DFT results

According to r2SCAN+D3(BJ), orthorhombic BrCaClI2Rb2 (space group Immm, no. 71) has an atomic volume of 39 Å³/atom.